Calculated properties

MgNiO2 [Pmmm], manganese replacing nickel, substituted fraction x = 1/8 by r²SCAN => lattice constant a 2.966 Å, unit-cell edge length b 2.967 Å, cell length c 4.188 Å, average of the 6 shortest interatomic distances from the doping site 2.127 Å, relative variation of the volume per atom 1.215 %
BaCaSn2O6 [Pmn21], neutral Ca-on-Ba antisite, 40-atom cell, from the pure elements by optB88-vdW (remark: doubtful: it includes the strain energy of another functional's geometry) => energy of formation -0.5 eV
cerium(III) bromide [P63/m], (0001) surface plane, 12.9 Å thick by HSE06 => largest atomic spin magnetic moment 0.996 μ_B
Sr2CoCuP2 [P-6m2], neutral Sr vacancy, 24-atom cell, from the pure elements by TM (remark: doubtful: it includes the strain energy of another functional's geometry) => energy of formation 3.4 eV
MnFeB3 [Cmcm] by r2SCAN+rVV10 => magnetization M 0.8 Bohr magnetons per atom
β-zinc diphosphide [P21/c], boron replacing phosphorus (site 4 of 4), substituted fraction x = 1/16 by rVV10 (remark: doubtful: the moment doesn't fit the electron count, so bands are partly filled on this k-mesh) => total spin magnetic moment of the cell 0.664 μ_B, largest atomic spin magnetic moment 0.115 μ_B
Mo6MnFeAl4C4 [Cm] by PBEsol => formation enthalpy -0.2 eV/atom
anti-B-sesquioxide-type magnesium nitride, (1 0 0) surface plane, 15.3 Å thick by LDA (remark: doubtful: it includes the strain energy of another functional's geometry) => surface formation energy 1.7 J m⁻²
Al5P2As3 [C2] by HSE06 => formation enthalpy -0.7 eV/atom
Cu2ZnSnS4 [I-42m], Ti substituting for Sn, 1 in 5 by optB86b-vdW => computed widest gap in the density of states around EF 0.474 eV, computed HOMO-LUMO gap 0.474 eV
Ca2Mg2SiGe [Imma] by SevenNet-0 (machine-learned potential) => compression modulus 50 GPa
BaLa2S4 [I-42d], chlorine replacing sulfur, substituted fraction x = 1/16 by vdW-DF2 (remark: doubtful: it includes the strain energy of another functional's geometry) => substitution energy E_sub 0.5 eV